the aqueous half-reaction [Cu(C4H4O6)(H2O)3] + e⁻ ⇌ [Cu(C4H4O6)(H2O)2]⁻ + H2O (ligand, in any protonation state: L-tartrate) was studied in ωB97M-V/C-PCM//B3LYP-D4 with no outer waters and a literature proton hydration energy (remark: the same calculation in ωB97M-V/SMD missed its lab check), where its standard reduction potential vs SHE equals 0.19 V.
an O vacancy in amorphous Ga-Zn oxide (Ga:Zn = 1:1) (162-atom sample no. 6) was studied in HISS (remark: a learned potential made the glass; not checked against measurements), where its transition level below conduction band (+2/0, between each charge's most stable site) equals 0.68 eV.